TM predicts that MgZrPtAg in F-43m, #216 has a density of states within about 0.2 eV of the Fermi level of 0.691 states/eV per atom and a mean Fermi velocity of 4.116 10⁵ m/s.